Task: estimate the HSE06 on r2SCAN geometries result for a Zn atom (bonded to 4 O at 1.92 to 2.07 Å) in amorphous InGaZnO4 of low density (5.53 g/cm³) (defect-free, quenched sample 7) (remark: such values missed their lab check; a learned potential made the glass).
Answer: quadrupole coupling C_Q of ⁶⁷Zn 21.1 MHz